RPBE ΔSCF on r2SCAN+rVV10 geometries run on O-terminated TiN(111) (1 ML of O on the sites of the next N layer, with H on one third of the O atoms), surface Ti atom (bonded to 3 O, and to O and 2 Cl of the adsorbate; 1.1 Å above the adsorbate-free surface's top heavy atom) beside intact adsorbed MoOCl4, surface coverage 1.08 nm⁻² (remark: its lab check passed, but had no case like this; an idealized termination; a bond of the surface opens) finished: core-level Ti 2p3/2 binding-energy shift (relative to the substrate's own line) = 0.25 eV